First-principles data

[r2SCAN+rVV10] trigonal GeSb4Te7, (0001) plane strained biaxially by -2.4%: strain energy = 9.695 meV atom⁻¹, direction-averaged in-plane stress σip (positive for tension) = -2.082 GPa